First-principles data

Within r2SCAN+rVV10, Fm-3m HfO2(110), distorted by relaxation, on P63/mmc Ti(0001) (remark: this method missed its lab check) is found to have a high-frequency relative permittivity ε∞ of the film normal to the interface of 4.78. Within r2SCAN+rVV10, a film of Pbca HfO2(001) on Pnma NiSi(001) (remark: this method missed its lab check) is found to have a high-frequency relative permittivity ε∞ of the film normal to the interface of 4.78. Within r2SCAN+rVV10, P3121 GeO2(10-10) on Fm-3m Ir(111) (remark: this method missed its lab check) is found to have a high-frequency relative permittivity ε∞ of the film normal to the interface of 2.99. Within r2SCAN+rVV10, Fm-3m HfO2(111), distorted by relaxation, on I41/amd Mo2N(001) (remark: this method missed its lab check) is found to have a high-frequency relative permittivity ε∞ of the film normal to the interface of 4.87. a film of P31c Si3N4(10-10) on Fm-3m Ir(100), which rearranged was studied in r2SCAN+rVV10 (remark: this method missed its lab check), where its high-frequency relative permittivity ε∞ of the film normal to the interface equals 4.07. Within r2SCAN+rVV10, a film of R-3c Al2O3(0001) on Im-3m Fe(111) (remark: this method missed its lab check) is found to have a high-frequency relative permittivity ε∞ of the film normal to the interface of 3.09. a film of Ia-3 La2O3(110) on Fm-3m Ir(100) was studied in r2SCAN+rVV10 (remark: this method missed its lab check), where its high-frequency relative permittivity ε∞ of the film normal to the interface equals 4.03. a film of Pm-3m BaZrO3(100) on P63/mmc Ru(10-10) was studied in r2SCAN+rVV10 (remark: this method missed its lab check), where its high-frequency relative permittivity ε∞ of the film normal to the interface equals 4.52. Within r2SCAN+rVV10, a film of Pbam PbZrO3(001) (distorted by relaxation) on P-6m2 WC(10-10) (remark: this method missed its lab check) is found to have a high-frequency relative permittivity ε∞ of the film normal to the interface of 5.73. a film of a-GeO2 on Ge(001), slab 2 of 3 was studied in r2SCAN+rVV10 (remark: not checked against measurements), where its high-frequency relative permittivity ε∞ of the film normal to the interface equals 2.79. Within r2SCAN+rVV10, a film of Fm-3m HfO2(111) (distorted by relaxation) on Fm-3m TaN(100) (remark: this method missed its lab check) is found to have a high-frequency relative permittivity ε∞ of the film normal to the interface of 4.86. a film of P42/nmc ZrO2(101) on Fm-3m Ir(111) was studied in r2SCAN+rVV10 (remark: this method missed its lab check), where its high-frequency relative permittivity ε∞ of the film normal to the interface equals 5.12. Within r2SCAN+rVV10, P-3m1 La2O3(0001) on P63/mmc Ru(0001) (remark: this method missed its lab check) is found to have a high-frequency relative permittivity ε∞ of the film normal to the interface of 4.41. Within r2SCAN+rVV10, a film of Fd-3m La2Zr2O7(110) on Im-3m W(110) (remark: this method missed its lab check) is found to have a high-frequency relative permittivity ε∞ of the film normal to the interface of 4.49. Within r2SCAN+rVV10, a film of P63mc BeO(10-10) on Pm-3m RuAl(100) (remark: this method missed its lab check) is found to have a high-frequency relative permittivity ε∞ of the film normal to the interface of 2.95. a film of P21/c HfO2(11-1) on I4/mmm WSi2(001) was studied in r2SCAN+rVV10 (remark: this method missed its lab check), where its high-frequency relative permittivity ε∞ of the film normal to the interface equals 4.52. a film of R-3c LaAlO3(11-20) (distorted by relaxation) on Pm-3m RuAl(110) was studied in r2SCAN+rVV10 (remark: this method missed its lab check), where its high-frequency relative permittivity ε∞ of the film normal to the interface equals 4.41. a film of Ia-3 Lu2O3(110) on Pm-3m RuAl(110) was studied in r2SCAN+rVV10 (remark: this method missed its lab check), where its high-frequency relative permittivity ε∞ of the film normal to the interface equals 3.93. Within r2SCAN+rVV10, P21 HfZrO4(001) on Fm-3m TaN(100) (remark: carriers leaked into the film; this method missed its lab check) is found to have a high-frequency relative permittivity ε∞ of the film normal to the interface of 4.79. C2/c Nb2O5(100) on Fm-3m Ir(111) was studied in r2SCAN+rVV10 (remark: this method missed its lab check), where its high-frequency relative permittivity ε∞ of the film normal to the interface equals 5.79. Within r2SCAN+rVV10, a film of epitaxial BaTiO3 on Ge(001), with 4 added O atoms (remark: not checked against measurements) is found to have a high-frequency relative permittivity ε∞ of the film normal to the interface of 5.72. Within r2SCAN+rVV10, a film of Cmc21 Si2N2O(110) on I4/mmm WSi2(001) (remark: this method missed its lab check) is found to have a high-frequency relative permittivity ε∞ of the film normal to the interface of 3.20. Within r2SCAN+rVV10, a film of Ia-3 Lu2O3(110) on Fm-3m Ag(110) (remark: this method missed its lab check) is found to have a high-frequency relative permittivity ε∞ of the film normal to the interface of 3.93. Within r2SCAN+rVV10, Pnma SrHfO3(010) on Fm-3m Pd(100) (remark: this method missed its lab check) is found to have a high-frequency relative permittivity ε∞ of the film normal to the interface of 4.09. Within r2SCAN+rVV10, a film of R-3c Al2O3(0001) on Fm-3m Al(111) (remark: this method missed its lab check) is found to have a high-frequency relative permittivity ε∞ of the film normal to the interface of 3.09. Within r2SCAN+rVV10, a film of Ia-3 Y2O3(110) on Pm-3m RuAl(110) (remark: this method missed its lab check) is found to have a high-frequency relative permittivity ε∞ of the film normal to the interface of 3.78. Within r2SCAN+rVV10, a film of R-3m YOF(0001) on monolayer GaSe (remark: this method missed its lab check) is found to have a high-frequency relative permittivity ε∞ of the film normal to the interface of 3.11. a film of Fm-3m SrF2(111) on Im-3m Mo(110) was studied in r2SCAN+rVV10 (remark: this method missed its lab check), where its high-frequency relative permittivity ε∞ of the film normal to the interface equals 2.18. a film of I41/amd HfSiO4(101) on Im-3m Nb(110) was studied in r2SCAN+rVV10 (remark: this method missed its lab check), where its high-frequency relative permittivity ε∞ of the film normal to the interface equals 3.77. Within r2SCAN+rVV10, a film of P42/mnm MgF2(100) on Fm-3m ZrN(100) (remark: this method missed its lab check) is found to have a high-frequency relative permittivity ε∞ of the film normal to the interface of 1.96. Within r2SCAN+rVV10, a film of P4/nmm BiOCl(001) on P63/mmc Ti(10-11) (remark: this method missed its lab check) is found to have a high-frequency relative permittivity ε∞ of the film normal to the interface of 4.76. Within r2SCAN+rVV10, a film of P21/c La2SiO5(010) on Fm-3m TaC(100) (remark: this method missed its lab check) is found to have a high-frequency relative permittivity ε∞ of the film normal to the interface of 3.66.